r2SCAN+rVV10 run on monoclinic Mn2CoS5O [Cm] finished: average DOS within approximately ±0.4 eV of the Fermi level = 0.452 states/eV per atom, spin polarisation near the Fermi level = 40.82 %, largest atomic spin magnetic moment = 2.991 Bohr magnetons, mixing energy relative to Mn2CoO6 and Mn2CoS6 in the C2/m structure = 76.73 meV atom⁻¹